Simulation summary

Zr(NMe2)4 adsorbed on a free monolayer of MoS2, with one top S in 16 missing, intact molecule, surface coverage 0.72 nm^-2 / rev-vdW-DF2//r²SCAN+rVV10 (remark: not checked against measurements; the gap nearly closes, so it's sensitive to the cell and method; a bond of the surface opens) / adsorption energy E_ads (negative = exothermic) -0.86 eV
the reaction CH2CHC* → CHCHC* + H* on Ni/Si-terminated NiSi(010) (axes b < a < c) / harmonic transition-state theory on RPBE//rev-vdW-DF2 / log10 of the rate constant of the forward reaction in s⁻¹ at 200 °C -0.8 / log10 of the rate constant of the forward reaction in s⁻¹ at 300 °C 1.6 / log10 of the rate constant of the forward reaction in s⁻¹ at 400 °C 3.4 / log10 of the reverse rate constant in s⁻¹ at 300 °C, per site at unit coverages 3.1